Simulation summary

r²SCAN run on CN [Pnnm] finished: volume = 6 A^3/atom